DFT results

Task: estimate the r²SCAN+rVV10 result for ZnVO3F (Pmn21).
Answer: formation energy -2.4 eV per atom

Q: What does r2SCAN give for the (101) surface of VMg2BiO6 (Pnma, No. 62) (remark: perhaps lowered by a distortion)?
A: The surface energy is 0.9 J/m².

Task: estimate the r²SCAN+rVV10 result for MgSr2F6 (I4/mmm, No. 139).
Answer: formation energy -4.1 eV per atom

Q: What does r2SCAN give for the (010) surface of ZnBa3O (Cmcm, No. 63) (remark: on (010), with the saddle 0.03 eV below the gas)?
A: The barrier to splitting gaseous NH3 in r2SCAN is 0.00 eV.